Computed values

formula & space group & system & functional & remark & magnetization M [μ_B/atom] \\
\hline
ZrTi4Fe5 (110) surface & P4/mmm & 4.2 Å thin film & DFT-PBEsol & - & 0.3 \\
NbVFe2 & P4/mmm & - & DFT (LDA) & - & 0.0 \\
Mg4MnPd5 & P4/mmm & (110) surface, 6.4 Å film & HSE12s & not the ground state & 0.5 \\
TiCr2 & - & (10-10) thin film, t ≈ 8 Å, outermost Cr atoms replaced with Fe & DFT (LDA) & - & 0.0 \\
Cr2ZrS4 (001) surface & C2/m & 16.2 Å thin film & BEEF-vdW & - & 0.9 \\
BaGdO3 (10-10) surface & R-3c & 3.6 Å thin film & DFT-r2SCAN & - & 1.2 \\
Zr2VMnGe2 (001) surface & P-4m2 & 21.2 Å thin film & DFT (LDA) & - & 0.2 \\
PtSnV2Se8 & C2/m & 2D sheet, layer count 1 & r2SCAN+D3(BJ) & - & 0.2 \\
SrCaMg2Co2Ga4 & P4/mmm & - & DFT-HSE06 & - & 0.2 \\
FeCo4Al3 & P4/mmm & (110) surface, 8.0 Å film & DFT-r2SCAN & - & 0.8 \\
IrNi3 & P4/mmm & - & DFT-r2SCAN & - & 0.7 \\
GdZnPO (11-20) surface & R-3m & 7.8 Å thin film & DFT-PBEsol & - & 1.8 \\
BaIrSbO6 (11-20) surface & P312 & 5.3 Å thin film & DFT-PBEsol & - & 0.0 \\
Co4PdNi & Amm2 & - & DFT-HSE06 & - & 1.5 \\
MgTiCuIn & - & (110) thin film, t ≈ 11 Å, outermost In atoms replaced with Sn & DFT-PBEsol & - & 0.1 \\
MnCoNi2 (100) surface & I4/mmm & 5.2 Å thin film & DFT-PBEsol & - & 1.6 \\